First-principles data

At the DFT-PBEsol level, the band of the symmetric Ti-F stretch of F bonded to two Ti (mixed with the motion of the slab's own bonds; 6 modes per cell) on fluorinated rutile TiO2(110), with 5.2 terminal F and 5.2 bridging F per nm² (simulation cell of 1.1 nm²) (remark: not checked against measurements; one of several forms of this termination; less sure, as it couples to atoms that were held) shows an infrared intensity (per cell, field normal to the surface) of 63 km/mol.